With r2SCAN+rVV10, we obtain for a 4-atom Cu cluster on TiN(111) capped by 1 ML F occupying the N sites of the following layer (lowest form found, unreacted with the surface) (remark: this method missed its lab check; the intact adatom is only metastable; an idealized termination) a −E_form per atom of the adsorbed cluster, relative to isolated adatoms (positive = stable) of 1.67 eV and a reaction energy for cluster(N) → cluster(N−1) + isolated adatom, all adsorbed of 2.29 eV.
Calculations on In_3 supported on β-Si3N4 (10-10) with 4.5 NH2 per nm² and 4.5 NH per nm² (lowest form found, unreacted with the surface) with r2SCAN+rVV10 (remark: this method missed its lab check; the flat form isn't level) yield a −E_form per atom of the adsorbed cluster, relative to isolated adatoms (positive = stable) of 0.67 eV and an energy released per atom on forming the adsorbed cluster from free gas-phase atoms (positive if exothermic) of 1.56 eV.
With PBEsol, we obtain for a 6-atom Au cluster on the bare RuO2(110) surface (lowest form found, unreacted with the surface) (remark: the same calculation in r2SCAN+rVV10 missed its lab check; the slab's magnetism may be an artefact) a −E_form per atom of the adsorbed cluster, relative to isolated adatoms (positive = stable) of 1.06 eV, a reaction energy for cluster(N) → cluster(N−1) + isolated adatom, all adsorbed of 1.07 eV, a per-atom energy with the bulk metal as zero of 0.79 eV, an energy released per atom on forming the adsorbed cluster from free gas-phase atoms (positive if exothermic) of 2.94 eV, a reaction energy for dissociation into adsorbed fragments of 4 and 2 atoms of 0.80 eV and a reaction energy for dissociation into adsorbed fragments of 3 and 3 atoms of 0.99 eV.
With PBEsol, we obtain for a 2-atom Sn cluster on Si(100)-(2×1), with one H on each dimer atom (lowest form found, unreacted with the surface) (remark: the same calculation in r2SCAN+rVV10 missed its lab check; the intact adatom is only metastable; rests on an intact structure that is metastable against reacting with the surface; the flat form isn't level) a −E_form per atom of the adsorbed cluster, relative to isolated adatoms (positive = stable) of 0.59 eV and a reaction energy for cluster(N) → cluster(N−1) + isolated adatom, all adsorbed of 1.18 eV.
Calculations on a supported Ti_2 cluster on a single layer of WS2 (lowest form found, unreacted with the surface) with rev-vdW-DF2 (remark: the same calculation in r2SCAN+rVV10 missed its lab check; the intact adatom is only metastable; rests on an intact structure that is metastable against reacting with the surface) yield a −E_form per atom of the adsorbed cluster, relative to isolated adatoms (positive = stable) of 0.76 eV and a reaction energy for cluster(N) → cluster(N−1) + isolated adatom, all adsorbed of 1.53 eV.
With r2SCAN+rVV10, we obtain for a 2-atom Mg cluster on bare rutile TiO2(110) (lowest form found, unreacted with the surface) (remark: this method missed its lab check; depends on the slab's thickness) a −E_form per atom of the adsorbed cluster, relative to isolated adatoms (positive = stable) of 0.07 eV, a reaction energy for cluster(N) → cluster(N−1) + isolated adatom, all adsorbed of 0.15 eV, a per-atom energy with the bulk metal as zero of -0.73 eV and an energy released per atom on forming the adsorbed cluster from free gas-phase atoms (positive if exothermic) of 2.54 eV.
Calculations on a 4-atom Au cluster on bare InP(110) (lowest form found, unreacted with the surface) with PBEsol (remark: the same calculation in r2SCAN+rVV10 missed its lab check; rests on an intact structure that is metastable against reacting with the surface; the program warned about an electronic state; the flat form isn't level) yield a −E_form per atom of the adsorbed cluster, relative to isolated adatoms (positive = stable) of 0.59 eV and a reaction energy for cluster(N) → cluster(N−1) + isolated adatom, all adsorbed of 0.57 eV.
With RPBE, we obtain for a 4-atom Ta cluster on the bare ZrN(100) surface (lowest form found, unreacted with the surface) (remark: the same calculation in r2SCAN+rVV10 missed its lab check) a −E_form per atom of the adsorbed cluster, relative to isolated adatoms (positive = stable) of 1.75 eV, a reaction energy for cluster(N) → cluster(N−1) + isolated adatom, all adsorbed of 3.30 eV, a per-atom energy with the bulk metal as zero of 1.75 eV, an energy released per atom on forming the adsorbed cluster from free gas-phase atoms (positive if exothermic) of 5.73 eV and a reaction energy for dissociation into adsorbed fragments of 2 and 2 atoms of 2.68 eV.
Calculations on an Re_3 cluster adsorbed on the α-cristobalite SiO2(101) surface at a coverage of 4.9 single silanols/nm² (lowest form found, unreacted with the surface) with PBEsol (remark: the same calculation in r2SCAN+rVV10 missed its lab check; may include a change of the surface itself; rests on an intact structure that is metastable against reacting with the surface; the flat form isn't level) yield a −E_form per atom of the adsorbed cluster, relative to isolated adatoms (positive = stable) of 3.31 eV, a reaction energy for cluster(N) → cluster(N−1) + isolated adatom, all adsorbed of 4.54 eV, a per-atom energy with the bulk metal as zero of 5.12 eV and an energy released per atom on forming the adsorbed cluster from free gas-phase atoms (positive if exothermic) of 3.67 eV.
Calculations on a 2-atom Ag cluster on bare CoSi2(111), ending in a Si-Co-Si trilayer (lowest form found, unreacted with the surface) with RPBE (remark: the same calculation in r2SCAN+rVV10 missed its lab check) yield a −E_form per atom of the adsorbed cluster, relative to isolated adatoms (positive = stable) of -0.25 eV, a reaction energy for cluster(N) → cluster(N−1) + isolated adatom, all adsorbed of -0.50 eV, a per-atom energy with the bulk metal as zero of -0.11 eV and an energy released per atom on forming the adsorbed cluster from free gas-phase atoms (positive if exothermic) of 2.13 eV.